According to DFT-r2SCAN, SiNH (Pmn2₁) has a volume of 11.5 Å³/atom. At the DFT-r2SCAN level, HfNi₄Pt (F4̄3m) shows a formation energy of -0.52 eV/atom. At the DFT-HSE06 level, NaLu2NbO6 (P21) shows a volume of 12.4 Å³/atom. According to DFT-r2SCAN, the (010) face of TiPd (Cmcm) has a work function of 4.37 eV. At the r2SCAN+U level, Rb₂NiO₃ (P1̄) shows a volume of 19.1 Å³/atom. According to DFT-r2SCAN, RbAgV₂Se₄ (R3̄m) has a density of 5.60 g/cm³, an energy above competing phases of 121 meV/atom and a cohesive energy of 3.73 eV/atom. According to DFT-PBE, Li₃Sn (R3̄m) has a formation energy of -0.35 eV/atom. According to r2SCAN+U, K₂FeIO₆ (R3̄m) has a formation energy of -1.28 eV/atom. Measurements on ZnIn2S4 (R3m) find a density of 4.38 g/cm³ ((III)a layered polytype). According to DFT-PBE, rhombohedral ZnIn2S4 (R3m) has a density of 4.16 g/cm³, an energy above competing phases of 63 meV/atom and a cohesive energy of 3.15 eV/atom. According to DFT-r2SCAN, GdAg₄Zn (F4̄3m) has a magnetic moment of 0.00 μB/atom. At the DFT-r2SCAN level, Ca₅Pt₃Au₂ (P4/mmm) shows a magnetic moment of 0.00 μB/atom. At the DFT-r2SCAN level, Zr₂BS (R3̄m) shows a volume of 16.5 Å³/atom.